[r²SCAN] rhombohedral GaMgLi2 (R-3m): shear modulus μ = 24 GPa, E-modulus = 58 GPa
[r2SCAN+rVV10] triclinic GaLiGe2Si5As2 (P1): shear modulus μ = 33 GPa, E-modulus = 85 GPa
[r²SCAN] RbZn13 (Fm-3c): shear modulus μ = 59.9 GPa, E-modulus = 142 GPa
[r²SCAN] trigonal Al3Tc3Hf2Sc4 (P-3m1): shear modulus μ = 55 GPa, E-modulus = 142 GPa
[r²SCAN] Si11As7 (P2/m): shear modulus μ = 22 GPa, E-modulus = 49 GPa
[r²SCAN] Pt3Ge2 (Cmcm): shear modulus μ = 54 GPa, E-modulus = 149 GPa
[r2SCAN+rVV10] orthorhombic CaSb2S4 (Pnma): shear modulus μ = 13 GPa, E-modulus = 33 GPa
[r²SCAN] monoclinic FeMnB (C2/m): shear modulus μ = 135 GPa, E-modulus = 324 GPa
[r²SCAN] hexagonal MgSc3B8 (P6/mmm): shear modulus μ = 185 GPa, E-modulus = 416 GPa
[r2SCAN+rVV10] trigonal Sn3MgSe4S2Cl2 (P-3m1): shear modulus μ = 18 GPa, E-modulus = 45 GPa
[GGA-PBEsol] rhombohedral IrRu3Sn6LaTe6 (R-3): shear modulus μ = 55 GPa, E-modulus = 139 GPa
[r2SCAN+rVV10] monoclinic Nb4BaLi2O8 (P21/m): shear modulus μ = 82 GPa, E-modulus = 210 GPa
[r²SCAN] Li2PdH3 (C2/m): shear modulus μ = 36 GPa, E-modulus = 89 GPa
[r2SCAN+rVV10] Mg2Nb11Sb3 (Pmm2): shear modulus μ = 55 GPa, E-modulus = 148 GPa
[r²SCAN] cubic Ni3Sr4H12 (Im-3m): shear modulus μ = 43 GPa, E-modulus = 107 GPa
[r2SCAN+rVV10] CsKI2 (P4/mmm): shear modulus μ = 8 GPa, E-modulus = 20 GPa
[r2SCAN+rVV10] trigonal ordered Mg0.5Zn0.5Te (P3m1): shear modulus μ = 17 GPa, E-modulus = 45 GPa
[r²SCAN] cubic PtCaGe (P213): shear modulus μ = 15 GPa, E-modulus = 43 GPa
[r²SCAN] spinel magnesium gallate (Fd-3m): shear modulus μ = 85 GPa, E-modulus = 222 GPa
[r²SCAN] monoclinic FeMnSi2 (P21): shear modulus μ = 116 GPa, E-modulus = 290 GPa
[r²SCAN] cubic ordered Hf0.75Zr0.25N (Pm-3m): shear modulus μ = 165 GPa, E-modulus = 413 GPa
[r2SCAN+rVV10] NiAs-type scandium monotelluride (P63/mmc): shear modulus μ = 39 GPa, E-modulus = 98 GPa
[GGA-PBEsol] monoclinic TiGaLiSiO6 (Cm): shear modulus μ = 73 GPa, E-modulus = 193 GPa
[r2SCAN+U] VWO5 (Pmn21): shear modulus μ = 57 GPa, E-modulus = 148 GPa